compound, symmetry, system, functional, remark, result
Mg2Cu3Ag, R-3m, "neutral Mg vacancy, 24-atom cell, from the pure elements", SevenNet-l3i5 (machine-learned potential), -, formation energy 1.42 eV
(110)-oriented ordered Ga₀.₅Al₀.₅P surface, I4̄2d, 5.8 Å slab, PET-OMat-S (machine-learned potential), -, surface energy 0.86 J/m2
Al2B2N2AsP, P-6m2, "Se substituting for P, 1 in 4", PBE+D4, doubtful: it includes the strain energy of another functional's geometry, substitution energy 1.49 eV
H₄PF, P6₃mc, "point defect S(F), 1 out of 6", LDA, doubtful: it includes the strain energy of another functional's geometry, substitution energy 4.99 eV